Within r2SCAN+rVV10, Al2MgH8 (space group P-3m1) (remark: has imaginary modes; without LO-TO splitting) is found to have a highest-frequency Γ mode without LO–TO splitting of 2123 cm-1.
Within r2SCAN + SOC, n-type carriers in Cd4NaP3 (space group R-3m) (remark: The undoped crystal's own electrons and holes change the coefficient by 10 μV/K or more up to 10¹⁸ per cm³ at 600 K and up to 10¹⁸ at 900 K, and the second set's often at heavier doping and lower temperature too. Those values hang on the gap, and on giving electrons and holes the same relaxation time. r2SCAN usually makes a gap too narrow. HSE06 gives these bands a gap of 0.65 eV) is found to have a largest ratio of power factor to scattering time at 300 K of 6.9 ×10¹⁰ W/(m K² s), a largest ratio of power factor to scattering time at 600 K of 28 ×10¹⁰ W/(m K² s) and a largest ratio of power factor to scattering time at 900 K of 54 ×10¹⁰ W/(m K² s).
RuFeSr4O8 (space group Cmmm) (at 300 K) was studied in r2SCAN+U, where its ω at 50% κph accumulation equals 63 cm-1 and its ω at 90% κph accumulation equals 238 cm-1.
Ti3ZrPb4O12 (space group I4mm) (at 300 K) was studied in r2SCAN, where its ω at 50% κph accumulation equals 50 cm-1 and its ω at 90% κph accumulation equals 353 cm-1.
Within r2SCAN, Sc2(CN2)3 (space group R-3c) is found to have an energy above the convex hull of 0.0 meV atom⁻¹, an E_coh of 6.29 eV atom⁻¹ and a density of 2.35 g cm⁻³.
Holes in the valence band of H-type La2Si2O7 (space group P-1) was studied in r2SCAN + SOC (remark: The holes are so heavy that they may hop rather than move in bands, which the calculation assumes), where its Seebeck coefficient (1e+18 cm⁻³ doping, 900 K) equals 790 μV K⁻¹, its Seebeck coefficient (1e+19 cm⁻³ doping, 900 K) equals 591 μV K⁻¹, its Seebeck coefficient (1e+20 cm⁻³ doping, 900 K) equals 393 μV K⁻¹ and its Seebeck coefficient (1e+21 cm⁻³ doping, 900 K) equals 195 μV K⁻¹.
Within r2SCAN, Gd7O12 (space group R-3) (at 600 K) is found to have a cubic-to-harmonic force ratio in percent at classical thermal displacements of 28, a percentage of the inverse lifetime of heat-carrying phonons due to four-phonon collisions of 7 and a percentage of lattice thermal conductivity from wave-like tunnelling of 30.
Within r2SCAN, MgPtTeO6 (space group P-31c) is found to have a vibrational contribution to the free energy at 50 K of 77 meV atom⁻¹, a vibrational contribution to the free energy at 100 K of 76 meV atom⁻¹, a vibrational contribution to the free energy at 200 K of 69 meV atom⁻¹, a vibrational contribution to the free energy at 298 K of 56 meV atom⁻¹, a vibrational contribution to the free energy at 600 K of -18 meV atom⁻¹ and a vibrational contribution to the free energy at 1000 K of -171 meV atom⁻¹.